Crystal & Space group & Case & Functional & Remark & E_f [eV/atom] & measured \\
\hline
Ca2GeO4 & Pnma & - & r2SCAN & - & -2.80 & - \\
calcium copper oxide (CaCuO₂) & Cmmm & - & r2SCAN & - & -1.96 & - \\
magnesium vanadium oxide (MgV₈O₂₀) & Pm & - & r2SCAN+rVV10 & - & -2.56 & - \\
As₂Te₂.₆₆₇Se₀.₃₃₃ & C2/m & disordered solid solution & r2SCAN+rVV10 & - & -0.02 & - \\
Nb3VO8 & Cm & - & r2SCAN+U & - & -2.83 & - \\
Cu2CdSn0.333Ge0.667Se4 & I-42m & random alloy & r2SCAN & - & -0.43 & - \\
sellaite (magnesium fluoride) & - & - & r2SCAN & - & -3.83 & formation enthalpy = -1113 kJ/mol (298 K) \\
Ti(SeO₃)₂ & P2₁/c & - & r2SCAN & - & -1.63 & - \\
MgTi₀.₂₅Ge₀.₇₅O₃ & R-3 & disordered solid solution & r2SCAN & - & -2.56 & - \\
Al₀.₂₅Ir₀.₇₅F₃ & R-3c & disordered solid solution & r2SCAN & - & -2.10 & - \\
sodium technetium chloride (NaTcCl₄) & P-1 & - & r2SCAN+rVV10 & - & -1.36 & - \\
BiBrCl₄ & C2/c & - & r2SCAN+rVV10 & - & -0.81 & - \\
Cd₀.₈₇₅Zn₀.₁₂₅GeP₂ & I-42d & disordered solid solution & r2SCAN & - & -0.18 & - \\
BaSrZnWO6 & Fm-3m & random alloy & r2SCAN & The cell didn't keep the structure that is given, since the atoms of one kind of site moved 0.11 Å together, so its values are those of a distorted form & -2.70 & - \\
Ti₂In₀.₇₅Ga₀.₂₅N & P6₃/mmc & disordered solid solution & r2SCAN & - & -1.23 & - \\
scandium hafnium nitride (ScHfN₂) & R-3m & - & r2SCAN & - & -2.11 & - \\
Zn₂MoO₄(Se₀.₅Te₀.₅O₃) & P2₁ & disordered solid solution & r2SCAN & - & -1.66 & - \\
Rb₆Si₁₀O₂₃ & Amm2 & - & r2SCAN & - & -2.83 & - \\
kappa-alumina & - & - & r2SCAN & - & -3.28 & formation enthalpy = -1662.3 kJ/mol (κ, 298.15 K) \\
Ca₀.₁₂₅La₀.₈₇₅VO₃ & Pnma & disordered solid solution & r2SCAN+U & - & -3.23 & - \\
Ni(VO)₂(PO₄)₂ & P2₁/c & - & r2SCAN+U & - & -2.37 & - \\
Mg₂InSbN₄ & Pmn2₁ & - & r2SCAN & - & -0.45 & - \\
CuGa₀.₃₇₅B₀.₆₂₅S₂ & I-42d & disordered solid solution & r2SCAN & - & -0.51 & - \\
Ca₂Ge₀.₇₅Si₀.₂₅O₄ & Pnma & disordered solid solution & r2SCAN & - & -2.93 & - \\
Cs(UO2)2(C2O4)2(OH)·H2O & P21/m & - & r2SCAN & - & -1.94 & - \\
actinium tin iodide (Ac₂SnI₂) & R-3m & - & r2SCAN+rVV10 & - & -1.41 & - \\
α-VO(TeO3) & P21/c & - & r2SCAN+U & - & -1.84 & - \\
Bi₀.₂₅Sb₀.₇₅O₂ & C2/c & disordered solid solution & r2SCAN & - & -1.40 & - \\
SrMg2As2 & P-3m1 & - & r2SCAN+rVV10 & - & -1.16 & - \\
Ni₀.₇₄₆Pt₀.₂₅₄ & Fm-3m & disordered solid solution & r2SCAN & - & -0.05 & - \\
praseodymium nickel phosphide (PrNi₂P₂) & I4/mmm & - & r2SCAN & - & -1.04 & - \\
chalcopyrite cadmium germanium arsenide & I-42d & - & r2SCAN+rVV10 & - & -0.13 & formation enthalpy = -64.8 kJ/mol, or -0.168 eV/atom \\